Formula; Symmetry; Functional; N(E) within ~0.2 eV of EF [states/eV per atom]
Ca3Cu2O5; #71; r2SCAN; 0.224